According to PBE, Y3Sc3FePd2 intermetallic [P-62m] has a highest magnetic moment on any atom of 1.15 μB, a saturation magnetization of 0.01 T, an unsigned degree of spin polarisation at EF of 3 % and a FM stabilisation energy against the most favourable competing order of 9.6 meV per magnetic atom.